Simulation summary

monoclinic Cu1 Ga1 S1 Te1 [Cc]
functional: TASK
mean electron mass: 0.17 m_e